Simulation summary

HSE06 gives InSb in Cmcm a theoretical band gap E_g of 0.00 eV. Measurements on InSb (sphalerite, F-43m) find a band gap of 0.18 eV (at Γ).

LDA predicts that TaSn3S2Se6 in P2/m (remark: doubtful: it includes the strain energy of another functional's geometry) has a formation energy from the elements of -0.45 eV atom⁻¹.

HSE06 gives ZrCu4Mg in F-43m a density of states N(E) averaged over approximately E_F ± 0.2 eV of 0.337 states/eV per atom, a Hill shear modulus of 54.95 GPa, an E_VRH of 141.6 GPa, a C11 of 170.2 GPa, a C12 of 82.63 GPa and a C44 of 63.95 GPa.

rev-vdW-DF2+SOC gives Cu2CrI6 in R3 a density of states N(E) averaged over approximately E_F ± 0.2 eV of 0.737 states/eV per atom, a largest on-site spin moment of 2.944 μ_B and a largest magnitude of the atomic orbital moment μ_L of 0.025 μ_B.

SevenNet-0+D3(BJ) (machine-learned potential) predicts that Sc2CF2 in R-3m has a formation energy from the elements of -2.46 eV atom⁻¹.

HSE06+D3 predicts that Ga2TeSe in P3m1 (P3m1-ordered, unlike-pair fraction 33%) has a volume per atom of 27.9 Å³/atom.

r2SCAN predicts that In3Ga3PSb5 in Pmm2 (-3.6% biaxial (001) strain at constant perpendicular cell length) has an average nearest-neighbor distance of 2.748 Å, a min. Sb–1NN distance of 2.632 Å and a maximum first-shell bond length around antimony of 3.591 Å.

PBEsol predicts that TiMoCN in R3m (at 9 GPa) has a volume per atom of 9.5 Å³/atom.